- AgAlSe2 (No. 115): RPA@r²SCAN total energy with respect to the I-42d-ordered phase 35.63 meV/atom
- HgSnAs2 (No. 25): PBEsol total energy with respect to the I-42d-ordered phase 17.90 meV/atom